Crystal, Symmetry, System, Theory, Remark, Bulk modulus [GPa], measured
ZnY2SiN4, #121, -, DFT (PBEsol), -, 133, -
H4SnNI3, R3, -, MACE-MPA-0 (machine-learned potential), -, 9, -
AuHSe, #2, -, r2SCAN+D3(BJ), -, 18, -
C5H8Cl8Nb2O5, #14, -, rVV10, -, 12, -
KTlCl2, R-3m, -, DFT (r2SCAN), -, 21, -
ZnTiO3, Pnma, -, DFT (PBEsol), -, 210, -
Mg8SeTe7, #25, -, PET-OMat-S+D3(BJ) (machine-learned potential), -, 38, -
2H-NbSe2, #194, -, r2SCAN+D3(BJ), doubtful: a label or description may not fit the structure that was computed, 46, bulk modulus 41 GPa
Hf2MnIr2NiAl2, #115, on the lattice of Ti2MnIr2NiAl2, DFT (PBEsol), -, 309, -
RhIn2, #140, -, MACE-MPA-0 (machine-learned potential), -, 72, -
TaHf2C2, #166, -, MACE-MPA-0 (machine-learned potential), -, 194, -
Y3Co3Sn, #63, -, DFT (r2SCAN), -, 78, -
Ti2AuNiCu2In2, #115, -, hybrid DFT (HSE06), -, 140, -
Li2Ti3VO8, P4332, -, DFT (r2SCAN), not the ground state, 132, -
RbIF, I4/mmm, -, hybrid DFT (HSE06), -, 18, -
Hf2Se, P63/mmc, -, DFT (PBEsol), -, 127, -
Ni2CoAl3, #156, -, DFT (r2SCAN), -, 140, -
VRu3, #221, -, MACE-MPA-0 (machine-learned potential), -, 262, -
Y5Sc3Sb8, R-3m, -, MACE-MPA-0 (machine-learned potential), -, 61, -
BaGa6, #63, -, PET-OMAD-S (machine-learned potential), -, 50, -
Ag8Al, #139, -, EAM (force field), -, 100, -
Cs4MgCdPb2, #12, -, DFT (r2SCAN), -, 11, -
Sr3Al2Cd4, #12, -, DFT (PBEsol), -, 38, -
Li4IrO4, #87, -, DFT (r2SCAN), not the ground state, 66, -